We ran PBEsol (partly with r2SCAN force constants) + T-matrix on Al on C's site in 3C-SiC (F-43m) (charge +3, 2 unpaired electrons, Al relaxed off the site, like an interstitial beside a vacancy) (remark: not checked against measurements; the defect's scattering is probably a little low; a weak resonance can come from the cell's size; leaves out scattering by the defect's spin or reorientation; from a small supercell, whose images affect the defect strongly) and found that its phonon-scattering resonance frequency f_res is 4.5 THz.
When an O atom (bonded to 1 In, 1 Ga and 1 Zn; 3.63 Å from the defect) at an O vacancy (charge +2; the missing O was bonded to 1 In, 1 Ga and 1 Zn; nearest metals Ga at 2.1 Å, Zn at 2.1 Å, In at 2.3 Å, In at 3.7 Å and In at 3.8 Å) in amorphous In-Ga-Zn oxide (In:Ga:Zn = 2:1:1) is calculated with r2SCAN meta-GGA (remark: such values missed their lab check; a learned potential made the glass), the ¹⁷O quadrupole coupling C_Q (eQV_zz/h) is 4.06 MHz and the quadrupolar asymmetry parameter η_Q is 0.45.
We ran scalar-relativistic r2SCAN on a neutral Kr atom interacting with a neutral Cs atom in vacuum (lowest-lying state found, unrestricted orbitals) and found that its net number of unpaired electrons at 2.4 Å is 1, its net number of unpaired electrons at 2.6 Å is 1, its net number of unpaired electrons at 2.8 Å is 1, its net number of unpaired electrons at 3 Å is 1, its net number of unpaired electrons at 3.25 Å is 1 and its net number of unpaired electrons at 3.5 Å is 1.
We ran HSE06 hybrid DFT on interstitial Ti in monoclinic HfO2 (P21/c) (charge +1, spin 1/2, about Ci symmetry) and found that its total net spin on hafnium atoms is 0.10 electrons, its total net spin on oxygen atoms is 0.20 electrons and its total net spin on titanium atoms is 0.70 electrons.
We ran r2SCAN ΔSCF on r2SCAN+rVV10 geometries on a C atom (in C2H6In; bonded to 3 H and In; one of 2 alike) of reacted InMe3 (split into C2H6In (on O) and CH3 (on Zn)) on (0001) face of wurtzite-structure ZnO after hydroxylation, carrying 5.6 OH bridges per nm² (areal coverage of 0.92 per square nanometer) (remark: not checked against measurements; the slab has an unscreened polarization field; other products may be lower) and found that its C 1s core-level shift (CLS) referenced to C with 3 H and one In as bonded neighbors in the free TMIn molecule is -2.48 eV, its initial-state part of the C 1s shift (relative to C bonded to 3 H and In in gaseous InMe3) is -1.48 eV and its final-state (screening) part of the C 1s shift (relative to C bonded to 3 H and In in gaseous InMe3) is -1.00 eV.
When ScNi (Pm-3m, no. 221) (single-crystalline, specularity parameter p = 0, average over crystal orientations) is calculated with r2SCAN + a Boltzmann size-effect model (remark: not checked against measurements; its bulk resistivity comes from a calculation that missed its lab check), the thin-film resistivity at 295 K and 5 nm thickness is 15.6 μΩ-cm, the thin-film resistivity at 295 K and 10 nm thickness is 11.9 μΩ-cm, the thin-film resistivity at 295 K and 20 nm thickness is 9.98 μΩ-cm and the thin-film resistivity at 295 K and 50 nm thickness is 8.90 μΩ-cm.
We ran r2SCAN meta-GGA on a Ga atom (neighbours O at 1.83, 1.84 and 1.86 Å; nearest metal Zn at 2.81 Å; 1.77 Å from the defect) with the most spin in its sphere at an O vacancy (charge +1; the missing O was bonded to 2 Ga and 1 Zn; nearest metals Zn at 1.8 Å, Ga at 1.8 Å, Ga at 2.3 Å, Zn at 3.5 Å and In at 3.6 Å) in amorphous 1:4:1 indium-gallium-zinc oxide (remark: a learned potential made the glass; this form is never the stable one in HSE06) and found that its l = 0 component of the spin population in the atom's PAW augmentation sphere is 0.093 electrons, its p-orbital spin population in the atom's PAW sphere is 0.109 electrons and its local d spin magnetization in the PAW sphere is 0.011 electrons.
When the reaction SiBrCl3* → SiCl3* + Br* on Si-terminated tetragonal WSi2(112) is calculated with optB88-vdW//rev-vdW-DF2 (remark: not checked against measurements), the reaction energy relative to isolated adsorbed species, without coadsorbate interactions is -1.59 eV.
When the carbon-depositing step CNH2* → NH2* + C* on the (10-15) face of ruthenium is calculated with rev-vdW-DF2, the C–N distance in the transition state, breaking bond is 2.13 Å, the abs(ν_imag) at the TS, rigid slab is 351 cm^-1, the transition-state net Bader charge of the adsorbate is -0.75 e and the ΔZPE‡ (forward) is -0.09 eV.
We ran r2SCAN+rVV10 on the etch step *PtO + *O → PtO2(g) (the Pt is an adatom, and takes O from the terrace) on Pt(111) whose terrace holds 8.4 O atoms per nm² (1.07 nm² supercell) (remark: the saddle may be that of another motion) and found that its zero-point-energy contribution to the activation barrier is -0.02 eV.
We ran r2SCAN ΔSCF on r2SCAN+rVV10 geometries on a C atom (bonded to 2 H, C and S) of intact adsorbed EtSH on clean (110) surface of GaAs (areal coverage of 0.74 per square nanometer) (remark: not checked against measurements; less sure, as electrons probably drifted into a level that the hole pulls down) and found that its core-level C 1s binding-energy shift (relative to C bonded to 2 H, C and S in gaseous EtSH) is -0.77 eV and its final-state (screening) part of the C 1s shift (relative to C bonded to 2 H, C and S in gaseous EtSH) is -1.90 eV.
We ran r2SCAN meta-GGA on (Zn, Si)-codoped w-AlN with Zn on 8.33% and Si on 8.33% of cation sites ((0001) film, -3% biaxial strain, one Al40Zn4Si4N48 SQS) (remark: not checked against measurements) and found that its basal-plane static dielectric constant at fixed strain is 7.71 and its static dielectric constant along c at fixed strain is 9.10.
We ran r2SCAN meta-GGA on a substitutional Ce impurity in carbon (Fd-3m, no. 227) (charge state +2) and found that its distance of the cerium atom from its nominal lattice position is 0.34 Å.
We ran optB88-vdW//rev-vdW-DF2 on the elementary step MoNF3* → MoF3* + N* over Mo/N-terminated β-Mo2N(001) (remark: the same calculation in rev-vdW-DF2 missed its lab check) and found that its activation energy (E_a) relative to the adsorbed reactant state is 1.97 eV.
We ran r2SCAN+rVV10 on the band of the torsion of SiH bonded to Si (mixed with the bend of H bonded to two Si; one mode per cell) at the reacting site after the step SiH2CH3* → SiH* + CH4(g) (at two bonded surface atoms (Si-SiH2CH3 and Si-H)) on Si(110) covered with hydrogen except at the reacting site (1.3 nm² surface cell) (remark: the product may have lower forms) and found that its assigned motion's contribution to the vibrational band is 46 %.
We ran CCSD(T)//ωB97X-D3(BJ) on the gas-phase ion-pair formation e⁻ + InMe(NH2)2 → InMe(NH2)⁺ + NH2⁻ + e⁻ (remark: not checked against measurements) and found that its thermodynamic threshold energy at 0 K is 8.72 eV.
When an O atom (bonded to 4 In; 3.26 Å from the defect) at interstitial H (charge +1; as a hydroxyl; nearest metals In at 2.6 Å, In at 2.6 Å, Ga at 2.8 Å, In at 2.8 Å and In at 3.2 Å) in amorphous indium gallium oxide with an atomic In:Ga ratio of 3:1 is calculated with HSE06 on r2SCAN geometries (remark: such values missed their lab check; a learned potential made the glass; includes a lasting rearrangement of the glass), the ¹⁷O quadrupole coupling C_Q (eQV_zz/h) is 1.99 MHz.
We ran ωB97X-D3(BJ) on the product complex of the gas-phase ligand exchange MoOF4 + SiH3N(CH3)2 → MoO(N(CH3)2)F3 + SiH3F (spin multiplicity 1) and found that its entropy minus the summed entropies of the isolated reactants, all at 1 bar and 298 K is -153.9 J/(mol K) and its Hirshfeld fragment charge (first reactant) is -0.27 e.
We ran B3LYP-D4/C-PCM on the third transition state in the aqueous cleavage of the Ge-Si bond of Ge(SiH3)(OH)2-SiH3 (a cluster model of SiGe) by water (3 further explicit waters, in pure water, associative path; at this point: 2 H transfers) and found that its Ge–Si(leaving group) distance is 4.111 Å and its imaginary frequency magnitude is 984 cm^-1.
We ran r2SCAN+rVV10 on an N atom (bonded to 4 Mo of the surface) of adsorbed atomic N on Mo(110) with one threefold-site O atom per two top-layer Mo atoms (2×1 periodicity) (areal coverage of 0.89 per square nanometer) and found that its shortest N–Mo bond length to the surface is 1.95 Å, its max. N-Mo bond length (adsorbate-substrate) is 2.16 Å and its Δz above the uppermost heavy atom of the adsorbate-free surface is -0.4 Å.
When the third transition state in the aqueous oxidation of the Ge-Si bond of Ge(SiH3)(OH)2-SiH3 (a cluster model of SiGe) by H2O2 (1 further explicit water, etchant at 1 mol/L, multistep oxidation; at this point: Ge-O forms, O-O breaks and 2 H transfers) is calculated with B3LYP-D4/C-PCM, the Ge–Si(leaving group) distance is 4.810 Å, the imaginary frequency magnitude is 303 cm^-1, the interatomic distance r(Ge-O) for the developing bond is 2.579 Å and the entering group–reaction centre–leaving group angle is 21 degrees.
When the reaction Si-F + H2 → Si-H + HF of one molecule with one Si-F bond in Si36F8O68 model of FSG (SiOF) containing 7 atom % F (for one 1.59 Å bond picked to give a low-energy transition state, where F bonded to 1 Si is displaced from a four-coordinate Si (F at 1.59 Å, O at 1.61, 1.61 and 1.61 Å)) is calculated with PBE0-D3(BJ) on r2SCAN+rVV10 geometries (remark: the same calculation in r2SCAN+rVV10 missed its lab check on reaction energies; the glass is a bond-switching model), the E_products − E_reactants (free molecule and empty glass as reactants, byproduct removed to the gas phase) is 1.28 eV.
When the aqueous cleavage of the Si-O bond of Si(OH)2-O in the ring Si(OH)2O(Si(OH)2O)2 (a cluster model of strained SiO2) by H3PO4 (3 extra explicit H2O, [etchant] = 1 M, associative alternative to the lowest pathway found) is calculated with LC-ωPBE-D3(BJ)/SMD//B3LYP-D4 (remark: this method missed its lab check), the Gibbs free energy of activation ΔG‡ at 25 °C for the greatest climb from the reactants or any previously reached minimum is 74.3 kJ mol⁻¹.
When (Li, Sc)-codoped w-ZnO with Li on 8.33% and Sc on 8.33% of cation sites (zero stress, single Zn40Li4Sc4O48 SQS, monodomain state) is calculated with DFT-LDA (remark: the same calculation in r2SCAN+rVV10 missed its lab check), the piezo coefficient d33 is 17.8 pm/V, the piezo coefficient d31 is -8.0 pm/V, the piezo coefficient d15 is -12.9 pm/V and the effective piezoelectric coefficient d33,f of a clamped film along c is 7.77 pm/V.